1. single Ta adatom at a densely packed step edge of Nb(110): r2SCAN+rVV10 (remark: this method missed its lab check on barriers; the slab's magnetism may be an artefact) E_a for hopping along the step foot 0.451 eV, step-down diffusion barrier via the hopping mechanism, relative to the upper-edge site 1.820 eV, step-descent barrier by exchange, from the upper step edge 0.192 eV